DFT results

1. (111) monoclinic Pt₄PdMn₅ surface (space group C2/m, No. 12): r2SCAN surface formation energy 2.01 J m-2